With HSE06 on r2SCAN geometries, we obtain for an O atom (bonded to 1 Ga and 2 Zn at 1.83 to 2.02 Å) in amorphous InGaZnO4 (cooled at 3 K/ps) (defect-free, quenched sample 7) (remark: such values missed their lab check; a learned potential made the glass) a ¹⁷O quadrupolar coupling constant C_Q of 3.80 MHz.